Relaxed structures from a DFT study of an O vacancy holding one H in amorphous In2O3 (in cells of 150 atoms)

They can include metastable forms and reference structures, such as a clean host or a free molecule. Learned potentials proposed many of the starting structures, and made any amorphous part.

A periodic cell (HIn60O89, charge +1), relaxed in HSE06:
150
Lattice="12.5541 0 0 0 12.5541 0 0 0 12.5541" pbc="T T T"
O 1.251 10.639 0.018
O 7.84 10.328 0.397
O 2.402 8.146 0.514
In 9.778 9.121 0.586
In 3.274 10.151 0.851
O 8.355 2.644 1.193
O 2.194 2.951 1.193
O 11.725 7.596 1.223
In 0.486 9.143 1.158
H 9.348 12.273 1.167
O 11.585 2.14 1.274
O 5.245 2.425 1.291
O 2.96 12.353 1.256
In 8.201 6.285 1.432
O 5.992 7.394 1.386
In 2.077 6.279 1.532
In 11.226 12.486 1.538
In 5.063 0.261 1.723
O 4.025 5.411 1.817
In 6.74 9.307 1.782
O 11.176 10.272 1.782
O 0.189 5.237 1.86
O 9.985 5.184 2.016
O 5.007 10.627 2.113
O 8.634 8.242 2.215
In 0.556 3.274 2.372
In 9.964 2.951 2.544
In 3.739 3.228 2.57
O 1.88 10.005 2.567
In 6.863 2.928 2.663
O 7.006 5.107 2.771
O 12.549 12.159 3.136
O 6.662 0.733 3.157
O 10.031 0.689 3.232
In 11.453 6.3 3.161
In 5.399 6.561 3.209
O 3.804 0.958 3.392
O 1.909 7.103 3.395
In 2.128 12.152 3.371
O 7.262 10.22 3.642
In 8.303 12.115 3.813
O 11.716 2.955 3.876
O 2.127 3.766 3.922
In 11.529 10.134 3.85
O 5.221 3.221 4.075
O 10.915 8.064 4.119
O 4.532 8.465 4.132
O 8.461 3.196 4.17
In 5.21 10.399 4.312
In 8.698 8.655 4.37
In 2.29 8.98 4.368
O 7.12 7.214 4.494
In 8.095 5.346 4.648
In 11.706 0.887 4.678
O 9.682 10.606 4.718
In 5.258 1.134 4.912
O 3.125 10.979 4.864
O 10.118 5.509 4.951
In 2.232 5.789 5
O 4.525 5.819 4.985
O 1.329 0.783 5.062
O 0.084 5.782 5.116
O 0.448 9.747 5.165
O 8.3 0.341 5.708
In 2.068 2.636 5.739
In 11.396 4.04 5.745
O 5.705 11.803 5.67
O 2.669 7.712 6.013
In 5.198 4.137 6.071
In 11.225 7.092 6.13
In 4.938 7.591 6.092
O 10.562 2.1 6.166
In 8.343 2.346 6.163
O 9.348 7.994 6.299
O 6.21 2.272 6.386
O 7.166 4.863 6.414
O 11.553 12.043 6.359
O 3.671 1.55 6.476
O 2.728 4.531 6.67
In 9.53 11.665 6.721
In 2.592 12.127 6.67
O 6.215 9.074 6.75
O 0.378 3.096 6.851
In 12.526 10.302 7.135
O 12.377 8.139 7.579
In 6.173 11.142 7.619
O 11.437 5.255 7.661
In 7.981 8.34 7.736
O 1.948 10.307 7.668
O 1.128 0.695 7.936
In 11.66 1.345 7.862
In 2.165 8.169 7.942
O 8.337 10.457 7.9
O 4.383 6.954 8.003
O 8.619 2.97 8.139
In 0.941 4.694 8.092
O 4.116 12.025 8.117
In 5.067 1.59 8.184
O 5.237 3.95 8.292
O 6.731 0.438 8.441
In 7.286 4.585 8.511
O 9.966 0.17 8.578
O 7.041 6.795 8.854
O 1.838 6.364 9.005
O 11.547 10.374 8.998
In 3.766 5.205 9.094
In 8.329 1.259 9.439
O 5.624 10.105 9.359
In 2.062 1.504 9.538
O 11.644 2.682 9.509
O 2.219 3.722 9.505
In 10.65 4.529 9.53
In 11.471 8.039 9.526
O 9.374 8.368 9.452
In 5.242 8.008 9.623
O 3.145 8.809 9.711
In 9.545 10.644 9.721
In 3.524 10.877 9.773
O 8.701 5.007 10.024
O 4.086 1.509 10.067
O 11.523 6.19 10.449
O 1.831 12.018 10.408
O 7.026 2.687 10.573
O 8.043 11.761 10.626
In 8.186 7.001 10.701
O 4.201 6.512 10.824
O 0.454 8.637 10.76
In 0.015 10.717 10.854
In 2.134 7.423 11.022
O 6.635 8.326 11.185
O 9.386 1.608 11.311
In 6.446 10.478 11.292
O 1.167 2.047 11.406
O 10.586 10.087 11.486
In 11.468 2.087 11.593
In 5.346 2.164 11.636
O 4.332 3.996 11.648
O 4.384 10.59 11.726
In 8.461 3.621 11.817
In 2.279 3.796 11.758
O 10.605 4.049 11.814
O 12.009 0.048 12.115
O 1.537 5.681 12.112
O 7.229 5.351 12.321
In 1.588 0.224 12.386
O 9.427 7.129 12.377
In 8.245 0.226 12.467
O 6.168 0.295 12.452
In 5.181 5.758 12.539
In 11.338 5.903 12.549
